DFT results

MnPoBr6 (space group R-3); r2SCAN+U+rVV10; D_calc 4.57 g/cm^3; E_compound − E_competing phases 65 meV/atom